Simulation summary

crystal	system	theory	remark	final-state energy with products adsorbed, relative to reactants at infinite separation [eV]
clean (110) surface of tungsten	reaction Ru(acac)2(CO)2 → C12H13O6Ru* + H* (by C-H scission; Ru(acac)2(CO)2 = bis(acetylacetonato)dicarbonylruthenium), 1.48 nm² cell	rev-vdW-DF2//r²SCAN+rVV10	not checked against measurements	-4.55